First-principles data

HSE06 on r²SCAN+rVV10 geometries gives rock-salt MgO ((001) film clamped to the lattice of NbN, space group I4/mmm) (remark: not checked against measurements) a calculated E<sub>gap</sub> of 5.78 eV.
DFT-LDA gives polar orthorhombic (Pca21) ZrO2 with V on 12.5% of the cation sites and N on 6.25% of the anion sites (stress-free, one quasi-random Zr28V4O60N4 cell) (remark: not checked against measurements; a more distorted form of the stress-free polar phase is lower) a calculated E<sub>gap</sub> (counting any defect levels) of 2.07 eV.
r²SCAN+rVV10 gives a 5-layer stack of WS2 in AbA BaB CbC BaB AbA stacking (sites lettered from the bottom, anions in capitals) (remark: not checked against measurements) a calculated E<sub>gap</sub> of 1.25 eV.
HSE06 on r²SCAN+rVV10 geometries gives tetragonal (P42/nmc) HfO2 with Al on 6.25% of the cation sites and compensating vacancies on 1.56% of the O sites (clamped to the polar phase's (111) plane at 0% biaxial strain, in its own lowest orientation, one quasi-random Hf30Al2O63 cell) (remark: not checked against measurements; the tetragonal cell is distorted, and is tetragonal only on average) a calculated E<sub>gap</sub> (counting any defect levels) of 5.89 eV.
HSE06 on r²SCAN+rVV10 geometries predicts that anatase TiO2 with 1 Dy for Ti and 1 Ta for Ti in 8 formula units (lowest arrangement found, stress-free, space group P1) (remark: not checked against measurements; 4f levels left out) has a calculated E<sub>gap</sub> of 3.66 eV.
optB86b-vdW gives a 7-layer-thick MoSe<sub>2</sub> film stacked AbA-BcB-CaC-AbA-BcB-CaC-AbA (sites lettered from the bottom, anions in capitals) (remark: not checked against measurements) a calculated E<sub>gap</sub> of 0.78 eV.
HSE06 on r²SCAN+rVV10 geometries predicts that Y-doped rocksalt GaN with 25% of the cation sites substituted (stress-free, one quasi-random Ga36Y12N48 cell) (remark: this method missed its lab check) has a calculated E<sub>gap</sub> (counting any defect levels) of 2.76 eV.
HSE06 on r²SCAN+rVV10 geometries predicts that α-PbO2-type TiO2 with 1 Sc for Ti and 1 F for O in 16 formula units (lowest arrangement found, stress-free, space group P1) (remark: not checked against measurements; the α-PbO2-type cell's phonons weren't tested) has a calculated E<sub>gap</sub> of 4.32 eV.
DFT-LDA gives an anatase cell of 16 TiO<sub>2</sub> units with 1 Sc and 1 Ta occupying Ti positions (lowest arrangement found, stress-free, space group Pmm2) (remark: not checked against measurements) a calculated E<sub>gap</sub> of 2.14 eV.
HSE06 on r²SCAN+rVV10 geometries gives polar orthorhombic (Pca21) ZrO<sub>2</sub> with Gd on 6.25% of the cation sites and compensating vacancies on 1.56% of the O sites (stress-free, one quasi-random Zr30Gd2O63 cell, lowest unconstrained path found for polarization reversal in 32 formula units) (remark: 4f levels left out) a calculated E<sub>gap</sub> (at the transition state) of 5.43 eV.
HSE06 on r²SCAN+rVV10 geometries gives sphalerite-structure ZnO:Be (8.33 at.% of cations) (stress-free, one quasi-random Zn44Be4O48 cell) (remark: this method missed its lab check) a calculated E<sub>gap</sub> (counting any defect levels) of 2.70 eV.
r2SCAN meta-GGA predicts that Li-Ga co-doped wurtzite ZnO with 8.33% Li and 8.33% Ga on the cation sites (stress-free, one quasi-random Zn40Li4Ga4O48 cell) (remark: the same calculation in HSE06 missed its lab check) has a calculated E<sub>gap</sub> (counting any defect levels) of 1.14 eV.
r2SCAN meta-GGA predicts that the P42/nmc polymorph of HfO<sub>2</sub> with an overall cation-site Sr occupancy of 6.25%, a compensating O-site vacancy fraction of 3.12% and the dopants ordered to fill contiguous cation planes one at a time, perpendicular to the polar polymorph's c axis (stress-free, Hf30Sr2O62 cell) (remark: not checked against measurements; the tetragonal cell is distorted, and is tetragonal only on average) has a calculated E<sub>gap</sub> (counting any defect levels) of 4.62 eV.
HSE06 on r²SCAN+rVV10 geometries gives polar orthorhombic (Pca21) HfO2 with Al on 12.5% of the cation sites, Ce on 6.25% of the cation sites and compensating vacancies on 3.12% of the O sites (stress-free, one quasi-random Hf26Al4Ce2O62 cell, lowest unconstrained path found for polarization reversal in 32 formula units) a calculated E<sub>gap</sub> (at the transition state) of 3.58 eV.
DFT-LDA gives Er-doped rocksalt GaN with 8.33% of the cation sites substituted (stress-free, one quasi-random Ga44Er4N48 cell) (remark: the same calculation in HSE06 missed its lab check; 4f levels left out) a calculated E<sub>gap</sub> (counting any defect levels) of 0.61 eV.
HSE06 on r²SCAN+rVV10 geometries gives Ba-doped monoclinic Hf<sub>0.5</sub>Zr<sub>0.5</sub>O<sub>2</sub> (P21/c) with Ba on 3.12% of cation sites and charge-compensating vacancies on 1.56% of O sites (clamped to the polar phase's (111) plane at +1% biaxial strain, in its own lowest orientation, one quasi-random Zr16Hf15BaO63 cell) (remark: not checked against measurements) a calculated E<sub>gap</sub> (counting any defect levels) of 5.36 eV.
HSE06 on r²SCAN+rVV10 geometries predicts that wurtzite AlN with Y on 16.7% of the cation sites ((0001) film at -1% biaxial strain, one quasi-random Al40Y8N48 cell, lowest unconstrained path found for polarization reversal in 48 formula units) has a calculated E<sub>gap</sub> (at the transition state) of 4.36 eV.
DFT (PBEsol) predicts that TiO<sub>2</sub> in the rutile structure with Al on 2 of the Ti sites and 1 O site left vacant in 8 formula units (lowest arrangement found, (101) film at -1% biaxial strain, space group P1) (remark: not checked against measurements) has a calculated E<sub>gap</sub> of 2.19 eV.
r2SCAN meta-GGA gives w-AlN:Lu with Lu at 8.33% of cation sites ((0001) film at +1% biaxial strain, one quasi-random Al44Lu4N48 cell) (remark: the same calculation in HSE06 missed its lab check) a calculated E<sub>gap</sub> (counting any defect levels) of 4.33 eV.
r²SCAN+rVV10 gives P42/nmc-phase HfO<sub>2</sub> whose cation sites are 12.5% Eu and whose O sites are 3.12% vacant, the vacancies compensating the dopant (stress-free, one quasi-random Hf28Eu4O62 cell) (remark: not checked against measurements; the tetragonal cell is distorted, and is tetragonal only on average; 4f levels left out) a calculated E<sub>gap</sub> (counting any defect levels) of 4.74 eV.
HSE06 on r²SCAN+rVV10 geometries predicts that orthorhombic antipolar HfO<sub>2</sub> (space group No. 61, Pbca) containing titanium on 6.25% of its cation sites (clamped to the polar phase's (111) plane at -3% biaxial strain, in its own lowest orientation, one quasi-random Hf30Ti2O64 cell) (remark: not checked against measurements) has a calculated E<sub>gap</sub> (counting any defect levels) of 4.85 eV.
r²SCAN+rVV10 gives Ca3Hf2O7 in Cmc21 (remark: this method missed its lab check) a calculated E<sub>gap</sub> of 5.06 eV.
HSE06 hybrid DFT gives wurtzite AlN with B on 16.7% of the cation sites and Gd on 16.7% of the cation sites (stress-free, one quasi-random Al32B8Gd8N48 cell) (remark: this method missed its lab check; 4f levels left out) a calculated E<sub>gap</sub> (counting any defect levels) of 3.37 eV.
r²SCAN+rVV10 predicts that polar orthorhombic HfO<sub>2</sub> with Si substituting for 6.25% of the cations ((001) film at -2% biaxial strain, one quasi-random Hf30Si2O64 cell) (remark: not checked against measurements) has a calculated E<sub>gap</sub> (counting any defect levels) of 4.80 eV.